First-principles data

compound  symmetry  functional  abs(m$_{spin}$) on Eu (SOC) [Bohr magnetons]  total spin magnetic moment with spin-orbit coupling [μB per formula unit]
EuGa2Sb2O7  R32  r2SCAN  6.67  6.89